* otherwise clean GaAs(001)-c(4×4)α, reaction C2H5* → H* + C2H4(g) (β-hydride elimination; the group's β H atom goes to a surface Ga atom that is two bonds from its site) at the two atoms of one dimer (Ga-C2H5 and bare As), middle dimer in its block, cell area 1.28 nm²: r2SCAN+rVV10 transition-state interatomic distance of the H–Ga bond made in the reaction 1.62 Å, TS bond length of the C–H bond that is cleaved 1.91 Å, TS bond length of the shorter of the two Ga–C bonds that are cleaved 2.27 Å, TS bond length of the longer of the two Ga–C bonds that are cleaved 3.17 Å, lower bound on the imaginary mode frequency at the first-order saddle point 441 cm^-1
* a-InGaZnO4, In atom (bonded to 5 O; 3.47 Å from the defect) at interstitial H (charge -1; as H on metal; nearest metals Zn at 1.6 Å, Zn at 1.7 Å, Zn at 3.0 Å, Ga at 3.1 Å and Zn at 3.2 Å): HSE06 on r2SCAN geometries (remark: such values missed their lab check, which had only other elements; a learned potential made the glass; usually not the lowest form at this charge) QCC C_Q for In-115 283 MHz
* (100) surface of Si0.5Ge0.5 in the 2×1 reconstruction with one H at each end of every dimer, etch step (*GeH)(*Si)2SiH + HCl(g) → (*GeH)(*Si)SiHCl + *SiH (HCl breaking the Si-Si back bond), silicon atom with starting bonds of 1.49 Å to hydrogen, 2.35 and 2.36 Å to silicon and 2.46 Å to germanium, losing the 2.36 Å bond, 1.22 nm² simulation cell: RPBE//r2SCAN+rVV10 (remark: r2SCAN+rVV10 missed its lab check on barriers; a lower path may exist; one random arrangement of the alloy) barrier height ΔE‡ above the adsorbed pre-reaction complex 1.61 eV, transition-state energy relative to the separated reactants 1.77 eV, activation energy of the reverse reaction 1.64 eV, overall reaction barrier, taken as the greatest climb from any state to one after it 1.77 eV
* clean W(100), one impact of a neutral 8 eV He atom, perpendicular impact on a slab at 0 K, lateral offsets of 1.45 and 1.70 Å from two uppermost W atoms, depth positive below the highest host atom and negative above: r2SCAN molecular dynamics (remark: one trajectory, not a mean) projectile kinetic energy at 24.2 fs 1.49 eV, projectile kinetic energy at 27.6 fs 3.13 eV, projectile kinetic energy at 36.5 fs 5.65 eV, projectile kinetic energy at 43.8 fs 7.09 eV, projectile kinetic energy at 47.3 fs 7.19 eV, projectile kinetic energy at 54.3 fs 7.27 eV
* amorphous Ga-Zn oxide (Ga:Zn = 1:2), Ga atom (bonded to 4 O; 3.57 Å from the defect) at an O vacancy holding two H (charge +2; as one H on metal and a hydroxyl; the missing O was bonded to 1 Ga and 3 Zn; nearest metals Ga at 1.9 Å, Zn at 1.9 Å, Zn at 2.1 Å, Zn at 2.8 Å and Zn at 3.3 Å): r²SCAN (remark: not checked against measurements; a learned potential made the glass; without the cell's charged background, about 0.2 eV higher per unit of positive charge; with the core hole its sign may differ) initial-state gallium 1s core-electron binding energy minus its mean value in the film without defects 0.49 eV, initial-state gallium 1s core-electron binding energy minus that of the same atom without the defect 0.09 eV
* Ni-decorated Σ19 (116)/[1-10] STGB in BCC Mo, solute in place of Mo, solute density per area 3.27 nm⁻²: r²SCAN closest Ni-Mo approach 2.49 Å, Bader partial charge on the Ni solute -0.74 e, dilation normal to the GB plane relative to the clean GB -0.33 Å
* H_i defect in amorphous In-Zn oxide, cation ratio In:Zn = 2:1, q = +1, O–H group with O–In = 2.21, 2.25, 2.45 Å and H···O = 2.27 Å to the next O: r²SCAN (remark: a learned potential made the glass; this method's wavenumbers just missed their lab check) O-H stretching vibration wavenumber without anharmonic correction 3573 cm^-1, d_O-H 0.975 Å, q_Bader(H) 0.58 e
* (111)-oriented bixbyite Y2O3 with 0.5 oxygen atoms per nm² of its clean surface exchanged for chlorine at 2 Cl per O, reaction O(surface) + Cl2(g) → 2 Cl(surface) + 1/2 O2(g), surface unit cell of 1.94 nm²: rev-vdW-DF2//r2SCAN+rVV10 (remark: not checked against measurements) mean energy change of the reaction on going from zero to this coverage -2.85 eV
* cubic diamond (carbon), nearest-neighbor C_i–N_C pair, lowest-energy structure taken separately for each charge: DD-r2SCAN relaxation volume in charge state 0 9.8 Å3, lowest (most negative or least positive) strain derivative of the formation energy among defect orientations, (001) biaxial tension, q = 0 -710 meV/%, maximum dE_f/dε over defect orientations for biaxial tensile strain in the (001) plane, charge state 0 -120 meV/%, dE_f/dε for uniaxial stress ∥ [110] (ε > 0 in tension, q = 0, min. over orientations) -352 meV/%, strain derivative of the defect formation energy for uniaxial stress along [110] (tensile strain positive), charge state 0, maximum over defect orientations -49 meV/%
* single gas-phase pair of neutral F and Ar atoms, interaction energy as a fraction of the bare internuclear repulsion, lowest state identified: scalar-relativistic r2SCAN (remark: not checked against measurements) φ(r = 0.1 Å) 0.511, φ(r = 0.125 Å) 0.448, φ(r = 0.15 Å) 0.397, φ(r = 0.2 Å) 0.312, φ(r = 0.25 Å) 0.246, φ(r = 0.3 Å) 0.196
* CoH(CO)⁺ → H⁺ + Co(CO) in the gas phase: ωB97M-V//ωB97X-D3(BJ) (remark: not checked against measurements; a ground state's spin is unsure; spin-contaminated) E_diss at 0 K 8.39 eV
* amorphous Ga-Zn-O with Ga:Zn = 5:1, O atom (bonded to 3 Ga and 1 Zn; 2.99 Å from the defect) at interstitial H (charge -1; as a hydroxyl; nearest metals Ga at 2.4 Å, Ga at 2.4 Å, Zn at 2.9 Å, Ga at 2.9 Å and Ga at 3.3 Å): r²SCAN (remark: not checked against measurements; a learned potential made the glass; metals trap two of the electrons, and in HSE06 such forms are almost never as stable as charge +1; without the cell's charged background, about 0.2 eV higher per unit of positive charge; with the core hole its sign may differ) initial-state oxygen 1s core-electron binding energy minus its mean value in the film without defects 0.24 eV, initial-state oxygen 1s core-electron binding energy minus that of the same atom without the defect 0.15 eV
* indium(III) phosphide, Bi_In: r2SCAN+rVV10 with HSE06 band edges (remark: such peaks were too low in GaN) PL band maximum ħω_max for radiative capture of a VBM hole in charge state 0 0.55 eV
* polar orthorhombic hafnium dioxide (space group Pca2_1), V_O, charge +1, spin 1/2, on the O site with 3 Hf at a mean 2.10 Å, about C1 symmetry, nucleus: O with 3 Hf at 2.01 to 2.19 Å, 3.73 Å from the atom with the most spin: r2SCAN on HSE06 geometries (remark: the electron may be partly the host's own; in a test radical the isotropic part was over 25% off the all-electron value) isotropic ¹⁷O HFCC -9.49 MHz, ¹⁷O anisotropic HFCC A_aniso (A∥ = A_iso + 2A_aniso) -2.57 MHz
* gaseous pyrrolidine, N atom (bonded to H and 2 C), isolated molecule: HSE06 ΔSCF on r2SCAN+rVV10 geometries N 1s binding energy (referenced to the vacuum level, calibrated to one measured line) 404.58 eV, ΔE_B(N 1s) relative to N bound to 3 H in NH3(g) -0.94 eV
* single gas-phase pair of neutral He and Ca atoms, pair energy minus the sum of the isolated-atom energies, lowest state found: scalar-relativistic PBE0 (remark: not checked against measurements) pair potential V(r) at r = 1.2 Å 8.747 eV, pair potential V(r) at r = 1.3 Å 6.045 eV, pair potential V(r) at r = 1.4 Å 4.195 eV, pair potential V(r) at r = 1.5 Å 2.947 eV, pair potential V(r) at r = 1.6 Å 2.113 eV, pair potential V(r) at r = 1.8 Å 1.188 eV
* gas-phase reaction PH2(tBu) + H2O → PH(tBu)(OH) + H2: CCSD(T)//PBE0-D3(BJ) (remark: not checked against measurements; the barrier from the reactants' complex may be much higher) one-step enthalpic barrier at 298 K, measured from the isolated reactants 266.2 kJ/mol
* Ru (space group Fm-3m), Mn on Ru's site at the coherent twin boundary on (111): r²SCAN (remark: not checked against measurements) E_seg at the site nearest the fault plane, negative for binding 0.068 eV, segregation energy at the lowest-energy site near the fault (negative = bound) -0.070 eV
* Si2Cl6* ⟶ SiCl2SiCl3* + Cl* at the Si-terminated (011) facet of IrSi (lattice constants b < a < c): r2SCAN+rVV10//rev-vdW-DF2 (remark: not checked against measurements) surface reaction energy ΔE, each adsorbate in its own cell -2.12 eV
* aqueous cleavage of the Si-N bond of Si(NH2)2-NH in the ring Si(NH2)2NH(SiH2NH)2 (a cluster model of silicon nitride) by water, 3 additional explicit water molecules, pure water, associative mechanism: B3LYP-D4/C-PCM (remark: this method missed its lab check; ωB97M-V's Si-N barriers are far below those from measured etch rates) rise in G at 25 °C evaluated between the same two points as the ωB97M-V barrier 73.7 kJ/mol
* distorted, bare (100) slab of cubic TaN, F atom (bonded to Ta of the surface) of reacted HF (split into F (on Ta) and H (on Ta)), surface coverage 0.65 nm⁻²: RPBE ΔSCF on r2SCAN+rVV10 geometries (remark: not checked against measurements; the thin slab distorts; the surface is metastable, as it has a lower form; the slab is probably too thin, so it may be 0.4 eV off; other products may be lower) F 1s BE shift (after adding the work function of the surface without adsorbates, reference: F attached to H in HF vapor) -6.87 eV
* O vacancy with added H near the amorphous Al2O3/amorphous In3GaZn2O8 interface, 0.4 Å into the a-Al2O3 from interface 2: r²SCAN (remark: one site in one model; a nearby site is lower; a lower state of another sort isn't counted; includes a wider rearrangement of the stack; a lower structure may be missing; the passivant doesn't stay bonded at the defect; its depth differs with its charge; not checked against measurements) energy released on binding a free H atom, with the Fermi level at the valence-band maximum of amorphous In3GaZn2O8 3.70 eV, energy required to remove the H atom to a free atom, with the Fermi level at midgap of amorphous In3GaZn2O8 3.11 eV, hydrogen binding energy (positive when bound, relative to the free atom) for E_F at the bottom of the conduction band of amorphous In3GaZn2O8 2.52 eV
* amorphous In-Ga-Zn-O (In:Ga:Zn = 2:1:1), O atom (of a hydroxyl; neighbours In at 2.17 Å (which has 6 O), In at 2.25 Å (6 O), In at 2.29 Å (6 O); H at 0.967 Å; 0.97 Å from the defect) at interstitial H (charge +1; as a hydroxyl; nearest metals In at 2.7 Å, In at 2.7 Å, In at 2.8 Å, In at 3.2 Å and Ga at 3.4 Å), 1 eV broadening applied, energy calibrant: measured ZnO peak: LAK with a full core hole on r2SCAN geometries (remark: not checked against measurements; a learned potential made the glass) oxygen K-edge photoabsorption cross section at peak 1 of 2 1.28 Mb, O K-edge XANES peak height (absolute cross section, 2nd of 2 peaks) 0.85 Mb
* surface reaction Al(CH3)2Cl(a) → Al(CH3)Cl(a) + CH3(a) over Al-terminated TiAl(110) (γ phase): rev-vdW-DF2 (remark: this method puts whole depositions too far uphill) surface reaction energy ΔE, each adsorbate in its own cell 0.01 eV
* gas-phase reaction Zn(N(CH3)2)(C2H5) → ZnH(N(CH3)2) + C2H4: transition-state theory on ωB97M-V//PBE0-D3(BJ) with Lindemann falloff (remark: this method missed its lab check on main-group rates) log10 of the rate coefficient in s⁻¹ at 300 °C with N2 as bath gas at 100 Pa -6.4
* the gas-phase dissociative ionization e⁻ + HfCl3(Me-amd) → HfCl2(Me-amd)⁺ + Cl + 2 e⁻, Me-amd: N,N'-dimethylacetamidinato: B2GP-PLYP-D3(BJ)//ωB97X-D3(BJ) (remark: not checked against measurements) minimum energy thermochemically required for the reaction at 0 K 10.63 eV
* initially bare Al(110), after adsorbing 26.7 H per nm², reaction 1/2 H2(g) → H(surface), 0.90 nm² cell: rev-vdW-DF2//r2SCAN+rVV10 (remark: r2SCAN+rVV10 missed its lab check; a rebuilt layer, which a real surface needn't reach) mean energy change of the reaction on going from zero to this coverage -0.02 eV, mean differential reaction energy over the coverage step from 17.8 per nm² to this coverage -0.09 eV
* Rh on W's site in free-standing monolayer 2H-WS2: dielectric-dependent range-separated hybrid r2SCAN (remark: such values missed their lab check) charge-state transition level (0/−) referenced to the VBM 1.93 eV, charge-state transition level (0/−) under the CBM 1.00 eV, charge-state transition energy E(0/-1) on the absolute vacuum scale -4.51 eV, charge-state transition level (−/2−) referenced to the VBM 3.09 eV, charge-state transition level (−/2−) under the CBM -0.16 eV, charge-state transition energy E(-1/-2) on the absolute vacuum scale -3.34 eV
* otherwise hydrogen-terminated 4H-SiC(11-20) surface, band of the umbrella of SiH3 bonded to C (mixed with the bend of SiH bonded to three C; one mode per cell) at the reacting site after the step SiH4(g) → SiH3* + H* (at two bonded surface atoms (bare Si and bare C)), 1.1 nm² supercell: GGA-PBEsol (remark: not checked against measurements; the product may have lower forms) integrated IR absorption intensity per cell, polarised along the surface normal 22 km/mol
* TiI4 + HCl → TiClI3 + HI TS (protolysis, gas phase), singlet-state reaction: ωB97X-D3(BJ) bond-forming H···I distance 1.80 Å, Mayer bond order (MBO) of the H–I bond being formed 0.57
* a Ga vacancy near the interface of pseudomorphic Al0.5Ga0.5N on GaN(0001), 6.0 Å into the Al0.5Ga0.5N from interface 2, the N face, (000-1), of GaN against Al0.5Ga0.5N, at a site bonded to 4 N: HSE (remark: one site in one model; this method missed its lab check) E_T,vert(-1→-2) − E_V(GaN) 2.21 eV, relaxation energy after the vertical transition from charge -1 to -2 0.63 eV, E_T,vert(-2→-1) − E_V(GaN) 1.00 eV, relaxation energy after the vertical transition from charge -2 to -1 0.58 eV, ΔQ between the relaxed geometries of charge states -1 and -2 1.5 amu^½ Å
* OH-terminated amorphous TiO2 (4.1 OH nm⁻²), reaction [C4H9O3P]H* + MoO2Cl2 → [C4H9O3P]MoO2Cl* + HCl at a full inhibitor layer of butylphosphonic acid (bound by BuPO3H2 + OH* → PC4H10O3* + H2O; 3.4 per nm²), 1.46 nm² surface unit cell: HSE06-D3(BJ)//r2SCAN+rVV10 (remark: not checked against measurements; from a constrained structure, not a true saddle; one patch of a glass that a learned potential made; the products lie above the transition state) transition-state energy relative to the separated reactants -0.41 eV